Simulation summary

r²SCAN+D3(BJ) run on monoclinic C18H16O2 (space group P21/c) finished: average of the 2 shortest interatomic distances from the O site = 1.374 angstrom